Simulation summary

1. individual Mg adatom on the (2×1) reconstruction of Ge(100) with all dimer atoms singly H-terminated: transition-state theory on rev-vdW-DF2 with r²SCAN+rVV10's prefactor (remark: the same calculation in r2SCAN+rVV10 missed its lab check on barriers) single-path hopping rate in the most favourable direction at 25 °C 2.4e+10 s⁻¹, single-path hopping rate in the most favourable direction at 100 °C 6.8e+10 s⁻¹
2. HfN (space group Fm-3m, no. 225), Pd diffusion via vacancies, substitutional on the N site, paired with V_N: r2SCAN (remark: not checked against measurements) Eb(solute–vacancy), with Eb > 0 for attraction 0.05 eV
3. the aqueous reaction HCl + Ga(OH)2(NHGaF(OH)(H2O))(H2O) → Ga(OH)2(NH2)(H2O) + GaFCl(OH)(H2O), undissociated molecules at 1 mol/L in pure water, no explicit solvent: ωB97M-V/C-PCM//B3LYP-D4 (remark: checked against only a few measurements) free energy of reaction ΔGr (T = 25 °C) -57.4 kJ mol⁻¹
4. formerly bare VN(100) after exchanging 1.5 N per nm² for Cl at 3 Cl per N, 0.67 nm² slab cell: RPBE//r²SCAN+rVV10 (remark: its electronic state is in doubt) vacuum level relative to the Fermi level 5.44 eV, Δφ vs. the unmodified surface 1.94 eV